DFT results

1. a-GaZnO (Ga:Zn = 5:1), Ga atom (bonded to 4 O at 1.81 to 2.02 Å), defect-free, quenched sample 8: r2SCAN (remark: such values missed their lab check; a learned potential made the glass) quadrupole coupling C_Q of ⁷¹Ga 38.9 MHz, field-gradient asymmetry η 0.46
2. Ge(100)-(2×1):H with H–Ge–Ge–H dimers, C atom (in C4H12NSi; bonded to 2 H, N and C; one of 2 alike) of the adsorbed product of the step Ge-H* + SiH2(NEt2)2 → Ge-SiH2(NEt2)* + HNEt2, coverage 0.78 per nm²: r²SCAN+rVV10 (remark: the product may have lower forms) shortest bond length C-H 1.09 Å, longest bond length C-H 1.10 Å, bond length C-N 1.46 Å, bond length C-C 1.53 Å, height above the adsorbate-free surface's top heavy atom 4.2 Å
3. Zn-doped GaAlAs₂ (P-4m2, 1.4×10²¹ cm⁻³, 12.5% of Ga sites substituted), ordered alloy, periodic array of neutral dopants, at the undoped r2SCAN lattice, no spin-orbit coupling: LAK on r²SCAN geometries (remark: the same calculation in HSE06 missed its lab check) rise of the absorption edge 0.327 eV, optical effective mass of the holes 0.533 m_e, unscreened plasma energy 1.88 eV
4. hydroxylated monoclinic ZrO2(-111), with 4.5 bridging OH per nm², C atom (bonded to H, O and C, and to O of the surface) of intact adsorbed butanal, coverage 0.75 per nm²: r²SCAN ΔSCF on r²SCAN+rVV10 geometries (remark: not checked against measurements; a bond of the surface opens) core-level C 1s binding-energy shift (relative to C bonded to H, O and C in gaseous butanal) -1.33 eV, initial-state part of the C 1s shift (relative to C bonded to H, O and C in gaseous butanal) 0.43 eV, final-state (screening) part of the C 1s shift (relative to C bonded to H, O and C in gaseous butanal) -1.76 eV
5. aqueous Sn-O scission with F⁻ as the etching species (Sn(OH)F₂-OSn(OH)₃ cluster for SnO₂), 3 further explicit waters, etchant at 1 mol/L, a path on which the metal first binds the new group: ωB97M-V/SMD//B3LYP-D4 (remark: this method missed its lab check; includes the metal's uptake of water; the metal may hold too few waters; forms with a further bridge, which can be much lower, were left out) electronic energy of the reactant complex relative to the separated reactants -212.8 kJ/mol, electronic energy of the intermediate relative to the separated reactants (with the bond whole and a new group other than water on the metal) -262.7 kJ/mol, electronic energy of the second transition state relative to the separated reactants (Sn-O breaks) -194.6 kJ/mol, electronic energy of the product complex relative to the separated reactants -220.3 kJ/mol
6. amorphous In-Zn oxide (In:Zn = 2:1), O atom (bonded to 4 In; 3.99 Å from the defect) at an O vacancy (charge +2; the missing O was bonded to 3 In and 1 Zn; nearest metals In at 2.3 Å, In at 2.5 Å, In at 2.6 Å, In at 2.8 Å and Zn at 2.9 Å): r2SCAN (remark: not checked against measurements; a learned potential made the glass; includes a lasting rearrangement of the glass; without the cell's charged background, about 0.2 eV higher per unit of positive charge; with the core hole its sign may differ) initial-state O 1s binding-energy shift (relative to its element's mean in the defect-free film) 0.14 eV, initial-state O 1s binding-energy shift (relative to the same atom without the defect) 0.00 eV
7. monoclinic Ga₂O₃, In atom occupying a Ga lattice site adjacent to a Be atom occupying a Ga lattice site (InGa–BeGa), charge +1, spin 1, on the Ga site with 4 O at a mean 1.84 Å and the Ga site with 6 O at a mean 2.00 Å, about C1 symmetry, nucleus: Ga with 6 O at 1.91 to 2.11 Å, 4.19 Å from the atom with the most spin: DD-PBE0 on HSE06 geometries (remark: the isotropic part lacks core polarization) isotropic ⁶⁹Ga hyperfine coupling a -16.3 MHz, axial ⁶⁹Ga hyperfine coupling b (A∥ = a + 2b) -0.17 MHz
8. the aqueous cleavage of the Ge-O bond of Ge(GeH3)(OH)2-OGeH3 (a cluster model of germanium's native oxide) by F⁻, 3 further explicit waters, etchant at 1 mol/L, associative path: r²SCAN-D4/SMD//B3LYP-D4 (remark: this method missed its lab check) Gibbs energy of the reactant complex relative to the separated reactants (25 °C) 18.5 kJ/mol, Gibbs energy of the first transition state relative to the separated reactants (Ge-F forms, 25 °C) 39.1 kJ/mol, Gibbs energy of the intermediate relative to the separated reactants (adduct, 25 °C) 26.3 kJ/mol, Gibbs energy of the second transition state relative to the separated reactants (Ge-O breaks, 25 °C) 63.1 kJ/mol, Gibbs energy of the product complex relative to the separated reactants (25 °C) 31.3 kJ/mol